SevenNet-0 (machine-learned potential) gives a neutral Li antisite on the Na site in Na4Li2MnCl8 in I4/mmm, #139 (relative to the pure elements, supercell of 30 atoms) a formation energy of 0.05 eV. DFT (PBEsol) predicts that a neutral O vacancy (site 2 of 3) in TiSi3O8 in Cmmm (24-atom cell, from the pure elements) has a formation energy of 5.86 eV. DFT (PBEsol) gives a neutral Si-on-Ge antisite (site 1 of 2) in Si2CGe in P3m1 (32-atom cell, from the pure elements) a formation energy of -0.33 eV. AM05 gives a neutral vacant Li site (site 1 of 2) in Li4GeO4 in Cmcm, #63 (relative to the pure elements, supercell of 36 atoms) (remark: doubtful: it includes the strain energy of another functional's geometry) a formation energy of 4.27 eV. DFT (PBEsol) predicts that a neutral C interstitial in Si3C in P3m1 (36-atom cell, Si-rich) has a formation energy of 1.03 eV. SevenNet-0 (machine-learned potential) gives a neutral vacant O site (site 2 of 2) in ordered ScIn0.5Ga0.5O3 in R3, #146 (relative to the pure elements, supercell of 40 atoms) a formation energy of 4.38 eV. MACE-MPA-0 (machine-learned potential) gives a neutral O vacancy (5-fold site) in SrRuO3 in Cmcm (30-atom cell, from the pure elements) a formation energy of 3.68 eV. r2SCAN meta-GGA predicts that a neutral N vacancy (site 2 of 4) in Sc7AlN8 in C2/m (32-atom cell, from the pure elements) (remark: doubtful: it includes the strain energy of another functional's geometry) has a formation energy of 3.70 eV. DFT (PBEsol) predicts that a neutral O self-interstitial in Cu2O in Pn-3m, #224 (24-site supercell, μ_O at the O-rich limit) (remark: doubtful: it includes the strain energy of another functional's geometry) has a formation energy of -0.08 eV. PW91 gives a neutral H interstitial defect in ordered Zn2Sn0.5Si0.5O4 in I-4, #82 (relative to the pure elements, supercell of 28 atoms) (remark: doubtful: it includes the strain energy of another functional's geometry) a formation energy of 0.74 eV. DFT (PBE) predicts that a neutral Si vacancy (next to 3 Co and 1 Ni) in Co3NiSi8 in Cmmm (24-atom cell, from the pure elements) (remark: doubtful: it includes the strain energy of another functional's geometry) has a formation energy of 2.26 eV. rev-vdW-DF2 predicts that a neutral W-on-Te antisite (site 1 of 3) in NbWSTe3 in P3m1 (24-atom cell, from the pure elements) has a formation energy of 3.00 eV. DFT (PBE) gives a neutral N vacancy (next to 2 Mo and 4 W) in WMoN2 in Pmm2 (32-atom cell, from the pure elements) a formation energy of -0.06 eV. r2SCAN meta-GGA gives a neutral vacant Ti site in ordered Hf0.5Ti0.5W2 in F-43m, #216 (relative to the pure elements, supercell of 24 atoms) (remark: doubtful: it includes the strain energy of another functional's geometry) a formation energy of 6.21 eV. DFT (PBEsol) gives a neutral vacant In site (4-fold site) in InTe in I4/mcm, #140 (32-site supercell, μ_In at the In-rich limit) a formation energy of 1.61 eV. MACE-MPA-0 (machine-learned potential) predicts that a neutral vacant Ba site in Ba2TaZrO6 in P4/mmm, #123 (relative to the pure elements, supercell of 30 atoms) has a formation energy of 1.07 eV. SevenNet-0 (machine-learned potential) gives a neutral vacant Fe site in NiFe in P-6m2, #187 (36-site supercell, μ_Ni at the Ni-rich limit) a formation energy of 1.09 eV. PBE+D3(BJ) predicts that a neutral vacant Pt site in PtTe2 in P-3m1, #164 (27-site supercell, μ_Pt at the Pt-rich limit) has a formation energy of 1.98 eV. r2SCAN meta-GGA predicts that a neutral vacant B site in Fe2Co21B6 in Fm-3m, #225 (relative to the pure elements, supercell of 29 atoms) (remark: doubtful: it includes the strain energy of another functional's geometry) has a formation energy of 1.51 eV. DFT-LDA gives a neutral vacant P site in zinc-blende GaP in F-43m, #216 (32-site supercell, μ_Ga at the Ga-rich limit) a formation energy of 2.85 eV. SevenNet-l3i5 (machine-learned potential) gives a neutral vacant Ge site (site 3 of 5) in ordered Si0.5Ge2.5N4 in Pm, #6 (relative to the pure elements, supercell of 28 atoms) a formation energy of 8.95 eV. DFT (PBEsol) predicts that a neutral vacant Cu site in CuGaS2 in R-3m, #166 (relative to the pure elements, supercell of 28 atoms) has a formation energy of 0.07 eV. PET-MAD-S 1.6 (machine-learned potential) gives a neutral W antisite on the Ti site (site 1 of 3) in Ti3WAl8 in Amm2, #38 (relative to the pure elements, supercell of 36 atoms) a formation energy of 1.32 eV. PET-OMat-S (machine-learned potential) gives a neutral Sn vacancy (site 1 of 2) in Sn2GeSiO8 in P2 (48-atom cell, from the pure elements) a formation energy of 10.30 eV.